1. bare amorphous Al2O3, surface O atom (bonded to 2 Al, and to Ga of the adsorbate; level with the adsorbate-free surface's top heavy atom) beside intact adsorbed GaMe3, coverage 0.90 per nm²: r2SCAN+rVV10 (remark: one small patch, and a learned potential made the glass; partly dissociated, with a bond stretched by over 18%; at best metastable, as a reacted form is lower) shortest O–Al bond length 1.78 Å, distance from O to its farthest bonded Al neighbor 1.83 Å, interatomic distance of the O-Ga bond (substrate to adsorbate) 1.91 Å